First-principles data

r²SCAN gives the (0 1 0) BeCs<sub>2</sub>O<sub>2</sub> surface [C2/m] (film 11.7 angstroms in thickness) a calculated smallest direct gap of 2.457 eV.